Ag5Cu3 (R3m), (11-20) surface, 7.0 Å slab by EAM (force field) -> surface energy 1.05 J/m²
HfCoSi (P4/nmm), (100) surface, 9.2 Å slab by DFT-PBEsol -> surface energy 2.68 J/m²
MoNi2Si2 (P4/mbm), (100) surface, 16.8 Å slab by hybrid DFT (HSE06) (remark: doubtful: it includes the strain energy of another functional's geometry) -> surface energy 2.60 J/m²
Pt4Cu3Sn (I4/mmm), (100) surface, 8.0 Å film by SevenNet-0 (machine-learned potential) -> surface energy 1.41 J/m²
Tl2SeI4 (I4/mmm), (101) surface, 11.7 Å slab by r²SCAN+SOC (remark: doubtful: it includes the strain energy of another functional's geometry) -> surface energy 0.07 J/m²
IrCu (C2/m), (100) surface, 10.7 Å slab by hybrid DFT (HSE06) (remark: doubtful: it includes the strain energy of another functional's geometry) -> surface energy 1.85 J/m²
NbCoAl (Pnma), (100) surface, 6.0 Å slab by DFT-PBEsol -> surface energy 2.58 J/m²
Ca2Al3 (Fdd2), (100) surface, 10.1 Å slab by DFT (LDA) (remark: doubtful: it includes the strain energy of another functional's geometry) -> surface energy 1.00 J/m²
LaCuZnGa2 (I-4m2), (100) surface, 4.3 Å slab by DFT (r2SCAN) -> surface energy 1.31 J/m²
ScNbCo2Sb2 (Pmn21), (010) surface, 8.4 Å slab by SOGGA (remark: doubtful: it includes the strain energy of another functional's geometry) -> surface energy 2.25 J/m²
TaCu2Al (P4/mmm), (110) surface, 4.0 Å slab by optB88-vdW (remark: doubtful: it includes the strain energy of another functional's geometry) -> surface energy 1.88 J/m²
NiCuAl3 (R3m), (11-20) surface, 5.5 Å slab by DFT-PBEsol -> surface energy 1.49 J/m²
La2Rh2Zn (C2/c), (001) surface, 7.7 Å slab by DFT-PBEsol -> surface energy 1.43 J/m²
ytterbium(III) fluoride (YbF3) (Pnma), (010) surface, 16.9 Å slab by SCAN+rVV10 -> surface energy 0.81 J/m²
Sc2PdSi2 (P4/mbm), (100) surface, 9.5 Å slab by r²SCAN+D3(BJ) -> surface energy 1.98 J/m²
ScZrRuGa (P4mm), (110) surface, 6.9 Å slab by hybrid DFT (HSE06) (remark: doubtful: it includes the strain energy of another functional's geometry) -> surface energy 1.87 J/m²
RuSn4 (Ccce), (110) surface, 11.0 Å slab by hybrid DFT (HSE06) (remark: doubtful: it includes the strain energy of another functional's geometry) -> surface energy 0.85 J/m²
NbO-type tungsten mononitride, (110) surface, 3.9 Å slab by rMS-RPBEl (remark: doubtful: it includes the strain energy of another functional's geometry) -> surface energy 3.67 J/m²
ordered Rb0.5Li0.5Cl (P4/nmm), (100) surface, 4.7 Å slab by DFT (r2SCAN) -> surface energy 0.21 J/m²
Ti4AuGaC2 (P-6m2), (11-20) surface, 7.6 Å film by vdW-DF2 (remark: doubtful: it includes the strain energy of another functional's geometry) -> surface energy 1.78 J/m²
EuZn2Sn2 (P4/nmm), (100) surface, 4.5 Å slab by HISS (remark: doubtful: it includes the strain energy of another functional's geometry) -> surface energy 0.69 J/m²
Y3Ni2Si2 (Immm), (100) surface, 6.0 Å slab by DFT (r2SCAN) -> surface energy 1.57 J/m²
SrCaHgP2 (Cmc21), (110) surface, 12.3 Å film by MACE-MPA-0 (machine-learned potential) -> surface energy 0.81 J/m²
CuTiGe (I4/mmm), (001) surface, 13.0 Å film by DFT-PBEsol -> surface energy 1.73 J/m²
nickel digermanide (NiGe2) (Fm-3m), (311) surface, 8.5 Å slab by DFT (r2SCAN) -> surface energy 1.00 J/m²
CaAl4 (I4/mmm), (100) surface, 8.6 Å film by r²SCAN+D4 (remark: doubtful: it includes the strain energy of another functional's geometry) -> surface energy 0.96 J/m²
ScBN2 (C2/m), (001) surface, 4.9 Å slab by rev-vdW-DF2 (remark: doubtful: it includes the strain energy of another functional's geometry) -> surface energy 0.71 J/m²
Au5Sn (R32), (10-10) surface, 4.4 Å film by MACE-MPA-0 (machine-learned potential) -> surface energy 0.61 J/m²
PtAuCuIn (I-4m2), (100) surface, 4.0 Å slab by PET-OMat-S (machine-learned potential) -> surface energy 0.92 J/m²
AgAuCuSn (P21/m), (100) surface, 10.2 Å slab by r²SCAN+SOC (remark: doubtful: it includes the strain energy of another functional's geometry) -> surface energy 0.63 J/m²
Ag2SbF8 (C2/m), (100) surface, 10.0 Å slab by DFT (r2SCAN) -> surface energy 0.17 J/m²
tungsten diphosphide (WP2) (Cmc21), (100) surface, 7.9 Å slab by DFT-PBEsol -> surface energy 2.69 J/m²